r2SCAN+rVV10 with HSE06 band edges predicts that Im-3m Mo(100) on Pnma Sr3GeO(010) (remark: this method failed a lab check: a barrier's change between two metals on one substrate) has an n-type Schottky barrier of 0.69 eV and a p-type Schottky barrier of -0.03 eV.
r2SCAN with HSE06 band edges predicts that CoSi2 on Ge(110) has an n-type Schottky barrier of 0.59 eV and a p-type Schottky barrier of 0.06 eV.